Computed values

titanium monosulfide (TiS) in P6̄m2, (112̄0) slab, 9.6 Å film | DFT (PBE) | DOS within ~0.2 eV of EF: 0.879 states/eV per atom